DFT results

When adsorbed atomic Br on the (110) surface of Mo in Im-3m (unreconstructed, with the step along [1-11], on the vicinal (5 4 -1) surface with terraces 11.5 Å wide, one Br per 8.1 Å of step) is calculated with DFT-PBEsol (remark: the same calculation in r2SCAN+rVV10 missed its lab check), the binding energy to the step (from its best terrace site to its best step site, positive if it gathers at steps) is 0.21 eV, the change in the step energy per length (on moving the Br from the terrace to the step) is -25 meV/Å, the log10 of the ratio of its best step site's occupancy to its best terrace site's (dilute Boltzmann estimate at 25 °C) is 3.5, the log10 of the ratio of its best step site's occupancy to its best terrace site's (dilute Boltzmann estimate at 200 °C) is 2.2 and the log10 of the ratio of its best step site's occupancy to its best terrace site's (dilute Boltzmann estimate at 400 °C) is 1.5.